Task: estimate the r²SCAN result for La₃YMg in C2/m, #12.
Answer: magnetic moment on the yttrium atom 0.23 μ_B

Q: What does r²SCAN give for LiNd2Si2 in P4/mbm?
A: The volume is 24 Å³/atom.